{"formula": "Ta2InC", "sg": "P63/mmc", "xc": "DFT (PBEsol)", "ρ [g cm⁻³]": 13.27, "average distance from each atom to its closest neighbor [Å]": 2.377, "lattice parameter along the a axis [Å]": 3.139, "c [Å]": 14.33, "⟨d⟩ from the In site to its 12 NNs [Å]": 3.070}
{"formula": "triclinic AuN2Te", "sg": "P-1, No. 2", "xc": "BEEF-vdW", "average electron effective mass [m_e]": 0.83}
{"formula": "rhombohedral Pb2STe", "sg": "R-3m, No. 166", "case": "2 GPa", "xc": "rVV10", "remark": "without LO-TO splitting", "maximum zone-center phonon frequency (no LO-TO splitting) [1/cm]": 171}
{"formula": "tetragonal RuRhGa2", "sg": "P4/mmm, No. 123", "xc": "BEEF-vdW", "atomic volume [Å^3/atom]": 14.0}
{"formula": "tetragonal Pt5Mg", "sg": "P4/mmm, No. 123", "case": "cell parameters taken from Pt5Ag", "xc": "DFT (r2SCAN)", "remark": "without LO-TO splitting", "maximum zone-center phonon frequency (no LO-TO splitting) [1/cm]": 283}
{"formula": "rhombohedral CsRb2Na3P2", "sg": "R-3m, No. 166", "xc": "PBEsol+D3(BJ)", "calculated E_gap [eV]": 0.40}
{"formula": "Sb2Se2Te", "sg": "R-3m", "case": "at 3 GPa", "xc": "TASK", "calculated E_gap [eV]": 0.44}
{"formula": "cubic Nb4Rh4BiSb3", "sg": "P-43m, No. 215", "xc": "DFT (PBEsol)", "density of states within about 0.4 eV of the Fermi energy [states/eV per atom]": 1.034, "DOS spin polarization near E_F [%]": 22.72, "arithmetic mean of the Voigt and Reuss shear moduli [GPa]": 40.44, "Young's modulus (Voigt–Reuss–Hill average) [GPa]": 112.0, "frequency of the highest optical mode at Γ in the computed cell [1/cm]": 222.1, "maximum local spin moment [μB]": 0.655}
{"formula": "Mn2Fe4Al3Sn3", "sg": "Imm2", "xc": "mBEEF", "remark": "doubtful: it includes the strain energy of another functional's geometry", "ΔE_mix vs. Cmmm MnFe2Sn3 and Cmmm MnFe2Al3 [meV per atom]": -5.930}
{"formula": "tetragonal Mg3Zr", "sg": "P4/mmm, No. 123", "xc": "DFT (r2SCAN)", "lattice parameter along the a axis [Å]": 3.192, "c [Å]": 8.669, "ρ [g cm⁻³]": 3.086, "average distance from each atom to its closest neighbor [Å]": 3.119}
{"formula": "trigonal TiNbNi2Zn2", "sg": "P-3m1, No. 164", "case": "-1% strain applied along the [1-100] axis", "xc": "optB88-vdW", "calculated E_gap [eV]": 0.00}
{"formula": "Mo6AgNi", "sg": "Pm-3", "xc": "rev-vdW-DF2", "atomic volume [Å^3/atom]": 15.1}